Computed values

Calculations on orthorhombic W2SeTe3 [Imm2, No. 44] (ordered, space group Imm2, 29% unlike pairs) with rev-vdW-DF2 yield a ΔE relative to the Imm2 ordered structure (36% unlike pairs) of -2.465 meV atom⁻¹.